Computed values

We ran r2SCAN+rVV10 on the (20-1) surface of Si2Se3S (Cm) (ending in Se over S, from the bulk band edges) and found that its IP is 5.96 eV.
When a (130) slab of rubidium lithium bromide RbLiBr2 (Cmcm) (terminated by Li over Rb, from the bulk band edges) is calculated with DFT-HSE06, the IP is 6.58 eV.
When a (10-13) slab of 1T-tin diselenide (terminated by Se over Se, Sn and Se, from the bulk band edges) is calculated with DFT-HSE06, the IP is 6.79 eV.
We ran DFT-HSE06 on a (100) slab of platinum gold fluoride PtAuF6 (P-1) (terminated by half a plane of AuF2 over F, from the bulk band edges) and found that its IP is 9.37 eV.
We ran r2SCAN+rVV10 on a (010) slab of barium gadolinium chloride Ba2GdCl7 (P21/c) (terminated by Cl over Ba, from the bulk band edges) and found that its IP is 7.14 eV.
When the (001) surface of TlAgTe (Pnma) (ending in Tl over Te, from the bulk band edges) is calculated with DFT-HSE06, the IP is 4.34 eV.
When the (01-12) surface of LiSr3RuO6 (R-3c) (ending in half a plane of LiSr over O, from the bulk band edges) is calculated with DFT-r2SCAN, the IP is 3.09 eV.
We ran DFT-r2SCAN on a (10-10) slab of strontium rhodium oxide SrRh2O6 (P-31m) (terminated by half a plane of SrO2 over Rh, from the bulk band edges) and found that its IP is 5.11 eV.
When the (100) surface of LiCaSb (Pnma) (ending in Ca over Li, from the bulk band edges) is calculated with DFT-HSE06, the IP is 2.12 eV.
When a (100) slab of yttrium silver sulfide YAgS2 (Pnma) (terminated by S over Ag, from the bulk band edges) is calculated with DFT-HSE06, the IP is 7.06 eV.
When the (110) surface of SrBi2Nb2O9 (Cmc21) (ending in O over Bi, O and NbO, from the bulk band edges) is calculated with DFT-HSE06, the IP is 7.36 eV.
We ran r2SCAN+rVV10 on a (110) slab of silver iron tin selenide Ag2FeSnSe4 (Pmn21) (terminated by Sn over Se, from the bulk band edges) and found that its IP is 5.41 eV.